Computed values

Q: What does r2SCAN with HSE06 band edges give for interstitial O in Bi12TiO20 (space group I23) (remark: further charges may be stable)?
A: The (2+/0) transition level above the valence band is 1.10 eV.

Task: estimate the r2SCAN + spin-orbit coupling result for free holes in Bi2ITe (space group R-3m, No. 166) (remark: The undoped crystal's own electrons and holes change the coefficient by 10 μV/K or more up to 10²⁰ per cm³ at 300 K, up to 10²⁰ at 600 K and up to 10²¹ at 900 K, and the second set's often at heavier doping and lower temperature too. Those values, of which some even have their sign reversed, hang on the overlap, and on giving electrons and holes the same relaxation time. r2SCAN can close a real gap. HSE06 gives these bands no gap).
Answer: thermopower S with 1e+19 carriers/cm³ at room temperature 0 μV K⁻¹

Task: estimate the r2SCAN + spin-orbit coupling result for BCaFe2Si2 (space group P4/mmm, No. 123).
Answer: magnetic anisotropy constant K -0.54 MJ/m³ and magnetocrystalline anisotropy energy -0.14 meV per magnetic atom

Q: What does r2SCAN + spin-orbit coupling give for negative charge carriers (e⁻) in Cl6InNa3 (space group P-31c, No. 163)?
A: The peak thermoelectric power factor per relaxation time at 600 K is 7.2 ×10¹⁰ W/(m K² s) and the peak thermoelectric power factor per relaxation time at 900 K is 8.8 ×10¹⁰ W/(m K² s).

Q: What does r2SCAN+rVV10 give for tetragonal CdSiAs2(110) covered by cubic Cu3NbSe4(110)?
A: The work per unit area to separate the interface into two free surfaces is 0.64 J m⁻² and the interface dipole is 1.46 eV.

Task: estimate the r2SCAN+rVV10 result for Cl11La6Os (space group C2/m, No. 12).
Answer: m*_DOS (electrons) 11 m0, 300 K effective density of conduction-band states N_C 9.7e+20 cm⁻³, energy separation to the next conduction band of the same spin 0.53 eV, hole eff. mass 5.4 m0, hole density-of-states effective mass 7.8 m0 and valence band effective density of states N_v at room temperature 5.4e+20 cm⁻³

Q: What does r2SCAN+U give for TiNbO4 (space group I-4m2)?
A: The ⟨V_Bader⟩(Ti) is 7.9 Å³, the ⟨V_Bader⟩(Nb) is 9.4 Å³ and the ⟨V_Bader⟩(O) is 14.5 Å³.

Q: What does DFT (r2SCAN) give for PdPtAu (space group C2/m)?
A: The electric field gradient (EFG) V_zz at platinum nuclei is -6.98 ×10²¹ V/m² and the asymmetry parameter of the electric field gradient at Pt is 0.06.

Task: estimate the r2SCAN+rVV10 result for Ni2TaTe3 (space group P21/m, No. 11).
Answer: lowest bulk plasmon energy 17.77 eV and energy width ΔE of the hyperbolic window 0.04 eV

Q: What does r2SCAN+rVV10 give for monolayer phosphorene on Ru(11-20) (remark: the sheet didn't stay whole)?
A: The shift of the vacuum level caused by the 2D overlayer is 0.010 eV.

Task: estimate the DFT (r2SCAN) result for AlNi2Y5 (space group I4/mcm, No. 140).
Answer: number of interstitial electrons per formula unit 0.08

Task: estimate the r2SCAN+rVV10 with HSE06 band edges result for substitutional Mn on the Mg site in Cd4MgS5 (space group R3m, No. 160) (in the growth that favours it most).
Answer: formation energy with the Fermi level at midgap 0.01 eV

Q: What does DFT (r2SCAN) give for HoK3O8P2 (space group P21/m, No. 11) (at 600 K)?
A: The phonon frequency at 90% of cumulative κ_lat (grain size 100 nm) is 457 cm-1.

Task: estimate the DFT (r2SCAN) result for AgF6Fr2Yb (space group Fm-3m, No. 225).
Answer: calculated minimum direct band gap 0.76 eV

Task: estimate the DFT (r2SCAN) result for ZrOsAs (space group P-62m).
Answer: unsigned quadrupole coupling constant (QCC) of Os 29.8 MHz and max. NQR freq. (Os) 16.5 MHz

Q: What does DFT (r2SCAN) give for Cs2Hg(CO3)2 (space group C2/m)?
A: The unsigned quadrupole coupling constant (QCC) of Hg is 578 MHz, the max. NQR freq. (Hg) is 291 MHz and the electric field gradient (EFG) V_zz at carbon nuclei is 3.33 ×10²¹ V/m².